Computed values

Compound & Method & Remark & ΔEf (ML 1) per atom vs. unstrained bulk metal, negative for wetting [eV] & Energy change per atom on transferring metal from its unstrained bulk to monolayer 2 [eV] & Areal energy cost of depositing the first monolayer from the bulk metal (negative if favorable) [J m-2] & Eb(1 ML) = (E_slab + N E_atom − EML/slab)/N [eV] & Energy per atom for the first ML to go subsurface, under the outermost substrate layer [eV] \\
\hline
Os lattice-matched in-plane to an Zr(0001) substrate & rev-vdW-DF2 & the same calculation in r2SCAN+rVV10 missed its lab check on wetting & 0.81 & 1.84 & 1.45 & 7.91 & -0.67 \\